Calculated properties

Formula  Case  Method  Remark  Result
Nb3Sn contact on Ga2AsP (001)  -  r²SCAN with HSE06 band edges  this method failed its lab check  n-type SBH 0.78 eV; p-type SBH 1.03 eV
substitutional In on the Ga site at the As-terminated ErAs(001)/GaAs(001) interface  sheet concentration of 1.56×10¹⁴ atoms/cm²  r²SCAN  the Fermi level reaches a band edge; an idealized interface; this method failed its lab check on Si and Ge  barrier height for electrons (Φ_B,n) 0.99 eV; Φ_Bp -0.03 eV
Ag (111) on LaOBr (001)  -  r²SCAN+rVV10 with HSE06 band edges  -  n-type SBH 1.32 eV
CoAl (110) on MgO (001)  -  r²SCAN+rVV10 with HSE06 band edges  -  n-type SBH 3.89 eV
Ni3Sn4 contact on AlN (000-1)  -  r²SCAN with HSE06 band edges  this method failed its lab check  n-type SBH 3.06 eV; p-type SBH 2.55 eV
Sr3Ti2O7 (001) covered by TaSi2 (10-10)  -  r²SCAN+rVV10 with HSE06 band edges  this method failed a lab check: a barrier's change between two metals on one substrate  n-type SBH 0.15 eV; p-type SBH 3.30 eV
Sn on AlN(0001)  -  r²SCAN with HSE06 band edges  this method failed its lab check  n-type SBH 1.98 eV; p-type SBH 3.63 eV
TaCo3 on 4H-SiC(0001)  -  r²SCAN with HSE06 band edges  this method failed its lab check  n-type SBH 1.71 eV; p-type SBH 1.43 eV
1L-MoS2/TaSe2  -  r²SCAN+rVV10 with HSE06 band edges  this method failed a lab check: a barrier's change between two contacts, against spectra  n-type SBH 1.324 eV; p-type SBH 0.754 eV
PdSb2 contact on GaAs (001)  -  r²SCAN with HSE06 band edges  this method failed its lab check  n-type SBH 0.89 eV; p-type SBH 0.34 eV
NbIr3 contact on Ge (110)  -  r²SCAN with HSE06 band edges  this method failed its lab check  n-type SBH 0.51 eV; p-type SBH 0.14 eV
ZrVSi contact on c-BN (001)  -  r²SCAN with HSE06 band edges  this method failed its lab check  n-type SBH 3.15 eV; p-type SBH 2.63 eV
Cu (001) on V2O5 (001)  -  r²SCAN+rVV10 with HSE06 band edges  -  n-type SBH 0.49 eV
Rh2Sn on ZnO(10-10)  -  r²SCAN with HSE06 band edges  this method failed its lab check  n-type SBH 0.21 eV; p-type SBH 2.29 eV
HfS2 (0001) covered by SrGa4 (112)  -  r²SCAN+rVV10 with HSE06 band edges  this method failed a lab check: a barrier's change between two metals on one substrate  n-type SBH 0.24 eV; p-type SBH 1.61 eV
1L-phosphorene/AuIn2 (111)  -  r²SCAN+rVV10 with HSE06 band edges  this method failed a lab check: a barrier's change between two contacts, against spectra  n-type SBH 0.343 eV; p-type SBH 1.174 eV
Co (0001) on TiO2-terminated SrTiO3 (001)  -  r²SCAN+rVV10 with HSE06 band edges  -  n-type SBH 0.39 eV
Pd2Si on AlAs(110)  -  r²SCAN with HSE06 band edges  this method failed a lab check: a barrier's change between two contacts on one III–V crystal; this method failed a lab check: a barrier's change between two nitrides or other such compounds on Si or Ge  n-type SBH 1.03 eV; p-type SBH 0.97 eV
cubic ZnS (110) covered by CrB (111)  -  r²SCAN+rVV10 with HSE06 band edges  this method failed a lab check: a barrier's change between two metals on one substrate  n-type SBH 0.95 eV; p-type SBH 2.45 eV
orthorhombic BaTiO3 (010) covered by V5Si3 (110)  -  r²SCAN+rVV10 with HSE06 band edges  this method failed a lab check: a barrier's change between two metals on one substrate  n-type SBH 0.12 eV; p-type SBH 3.40 eV
Zn (0001) on ZrSiO4 (100)  -  r²SCAN+rVV10 with HSE06 band edges  -  n-type SBH 1.30 eV
MgAu contact on ZnO (10-10)  -  r²SCAN with HSE06 band edges  this method failed its lab check  n-type SBH -0.03 eV; p-type SBH 2.53 eV
CuRhO2 (01-12) covered by NiAs (10-10)  -  r²SCAN+rVV10 with HSE06 band edges  this method failed a lab check: a barrier's change between two metals on one substrate  n-type SBH 1.25 eV; p-type SBH 1.04 eV
1L-MoTe2/Ni (111)  -  r²SCAN+rVV10 with HSE06 band edges  this method failed a lab check: a barrier's change between two contacts, against spectra  n-type SBH 0.697 eV; p-type SBH 0.679 eV
Fe3Al2Si3 (001) covered by Nb (111)  -  r²SCAN+rVV10 with HSE06 band edges  this method failed a lab check: a barrier's change between two metals on one substrate  n-type SBH 0.83 eV; p-type SBH 0.17 eV
substitutional C on the Ge site at the TiGe2(010)/Ge(001) interface  sheet concentration of 1.24×10¹⁴ atoms/cm²  r²SCAN  another sort of site lies lower; the Fermi level reaches a band edge; an idealized interface; this method failed its lab check  barrier height for electrons (Φ_B,n) 0.29 eV; Φ_Bp 0.06 eV
Cr3Si contact on In2AsP (001)  -  r²SCAN with HSE06 band edges  this method failed a lab check: a barrier's change between two contacts on one III–V crystal; this method failed a lab check: a barrier's change between two nitrides or other such compounds on Si or Ge  n-type SBH -0.09 eV; p-type SBH 0.84 eV
AuGa contact on AlGaN2 (0001)  -  r²SCAN with HSE06 band edges  this method failed its lab check  n-type SBH 1.68 eV; p-type SBH 2.50 eV
WSi2 contact on AlN (000-1)  -  r²SCAN with HSE06 band edges  this method failed its lab check  n-type SBH 1.82 eV; p-type SBH 3.79 eV
Fe (110) on WO3 (010)  -  r²SCAN+rVV10 with HSE06 band edges  -  n-type SBH -0.04 eV
Si0.9Mg0.1O1.16N0.5 gate dielectric on GaN  -  r²SCAN with hybrid band edges  a learned potential made the glass; this method failed a lab check: barrier for electrons  CBO (Si0.9Mg0.1O1.16N0.5 − GaN) 3.031 eV
TiN (001) on Hf-terminated SrHfO3 (010)  -  r²SCAN+rVV10 with HSE06 band edges  -  n-type SBH 1.56 eV